1. ZrNbMo4 in P-3m1, on the lattice of WNbMo4: PET-OMat-S (machine-learned potential) (remark: without LO-TO splitting) highest phonon wavenumber at q = 0 (without LO–TO splitting) 284 cm-1